Crystal	Symmetry	Theory	Result
AcRh2Al5	Immm	r2SCAN	absorption of a small sphere in water (400 to 700 nm) 20 μm²/μm³; absorption of a small sphere in water (700 to 1350 nm) 5.5 μm²/μm³
Y2ZnAl3	P63/mmc	r2SCAN	colour CIELAB (L*) 78; colour CIELAB (a*) 0.00; colour CIELAB (b*) 0.00; colour CIELAB (C*) 1
CuFe4Ta	F-43m, cubic	r2SCAN	states at the Fermi level 1.17 per eV per atom
Fe5Si3O12	Cc, monoclinic	r2SCAN+U	bulk modulus 163 GPa
Pt5Ca2Ge3	Ibam, orthorhombic	r2SCAN	states at the Fermi level per eV per atom of its element (Ca 3d) 0.38; states at the Fermi level per eV per atom of its element (Pt 5d) 0.37; states at the Fermi level per eV per atom of its element (Ge 4s) 0.061; states at the Fermi level per eV per atom of its element (Ge 4p) 0.55
NbAlCl8	Cmcm, orthorhombic	r2SCAN+rVV10	mean Bader charge (Al) 2.46 e; mean Bader charge (Nb) 2.40 e; mean Bader charge (Cl) -0.61 e
cubic Laves phase Ir2Th	-	r2SCAN	absorption of a small sphere in water (400 to 700 nm) 11 μm²/μm³; absorption of a small sphere in water (700 to 1350 nm) 3.4 μm²/μm³
Pu2H2TeSe	P-3m1	r2SCAN	plasma frequency 0.62 eV; rms Fermi velocity 1.16 ×10⁵ m/s; resistivity times mean free path 159 ×10⁻¹⁶ Ω m²; lowest plasma frequency 0.50 eV; highest plasma frequency 0.81 eV; resistivity times mean free path along best axis 98.1 ×10⁻¹⁶ Ω m²